DFT results

We ran r²SCAN on Ca₂Pd₄Ge₃Bi (P4̄m2) and found that its hyperbolic bandwidth is 0.11 eV and its ⟨ε_2^inter⟩ (800–2500 nm) is 40. When La8SiAs3Te4 (R-3m) is calculated with r2SCAN+rVV10, the hyperbolic bandwidth is 0.00 eV and the ⟨ε_2^inter⟩ (800–2500 nm) is 2.5. When Ni₂GeP (Pnma) is calculated with r²SCAN, the hyperbolic bandwidth is 0.00 eV and the ⟨ε_2^inter⟩ (800–2500 nm) is 37. When Fe₃SnGe (R3̄m) is calculated with r²SCAN, the hyperbolic bandwidth is 0.00 eV and the ⟨ε_2^inter⟩ (800–2500 nm) is 39. When Ra₅HO₄ (C2/m) is calculated with r²SCAN, the hyperbolic bandwidth is 0.00 eV and the ⟨ε_2^inter⟩ (800–2500 nm) is 2.2. We ran r²SCAN on CaPdGaGe2 (I4mm) and found that its hyperbolic bandwidth is 0.00 eV and its ⟨ε_2^inter⟩ (800–2500 nm) is 63. We ran r²SCAN on ScInSn₂ (P4/mmm) and found that its hyperbolic bandwidth is 0.00 eV and its ⟨ε_2^inter⟩ (800–2500 nm) is 62. When Mg₂Ag₅In (Pbam) is calculated with r²SCAN, the hyperbolic bandwidth is 0.00 eV and the ⟨ε_2^inter⟩ (800–2500 nm) is 26. When SrNiRhGe₂ (P4/nmm) is calculated with r²SCAN, the hyperbolic bandwidth is 0.00 eV and the ⟨ε_2^inter⟩ (800–2500 nm) is 38. When La₂Pd₃Al₄Si (P4̄m2) is calculated with r²SCAN, the hyperbolic bandwidth is 0.00 eV and the ⟨ε_2^inter⟩ (800–2500 nm) is 38. We ran r²SCAN on BaLaCu₂Si₂ (P3̄m1) and found that its hyperbolic bandwidth is 0.00 eV and its ⟨ε_2^inter⟩ (800–2500 nm) is 28. When Ba2Ga2As2P (C2/m) is calculated with r2SCAN+rVV10, the hyperbolic bandwidth is 0.81 eV and the ⟨ε_2^inter⟩ (800–2500 nm) is 4.6. When La₈PdSn₂ (C2/m) is calculated with r²SCAN, the hyperbolic bandwidth is 0.00 eV and the ⟨ε_2^inter⟩ (800–2500 nm) is 44. When Pd₂GeAs (Pmc2₁) is calculated with r²SCAN, the hyperbolic bandwidth is 0.00 eV and the ⟨ε_2^inter⟩ (800–2500 nm) is 46. When Nb₄SnC₂S (P6̄m2) is calculated with r²SCAN, the hyperbolic bandwidth is 0.00 eV and the ⟨ε_2^inter⟩ (800–2500 nm) is 46. We ran r²SCAN on SrLa2Ni2 (P4/mbm) and found that its hyperbolic bandwidth is 0.00 eV and its ⟨ε_2^inter⟩ (800–2500 nm) is 37.